First-principles data

compound	symmetry	system	theory	remark	surface formation energy [J/m^2]	experimental value
As2Ga2In3P3(11-20) surface	R3m	8.2 Å slab	GGA-PBEsol	-	0.62	-
HfO4Si(0 0 1) surface	P21/c	5.0 Å slab	SevenNet-l3i5 (machine-learned potential)	-	0.99	-
B2Fe3Ni(1 1 0) surface	Fmm2	7.2 Å slab	PET-OMat-S (machine-learned potential)	-	2.49	-
Mg4SeTe3(11-20) surface	P3m1	6.8 Å slab	r2SCAN+rVV10	doubtful: it includes the strain energy of another functional's geometry	0.46	-
Fe5Mn(1 0 0) surface	C2/m	6.8 Å slab	GGA-PBEsol	-	3.16	-
PdAuIn4Sb4	C222	(010) surface, 17.7 Å film	DFT-LDA	doubtful: it includes the strain energy of another functional's geometry	0.52	-
CdMgO4Zn2(11-20) surface	P3m1	5.0 Å slab	PBE+D3	doubtful: it includes the strain energy of another functional's geometry	1.37	-
AuPdSn8(0 1 0) surface	C222	11.8 Å slab	GGA-PBE	-	0.33	-
Au(1 1 1) surface	-	9.5 Å slab	EAM (force field)	-	1.20	Au (Fm-3m): mean surface energy 1.41 J/m² (at melting point, in vacuum, zero creep)
CrB-type GeY(0 1 0) surface	Cmcm	21.5 Å slab	GGA-PBE	-	0.95	-
β-Cu2HgI4(1 0 1) surface	-	16.7 Å slab	GGA-PBE	-	0.06	-
RhSi(0 1 0) surface	P21/c	9.2 Å slab	LDA (VWN)	doubtful: it includes the strain energy of another functional's geometry	2.17	-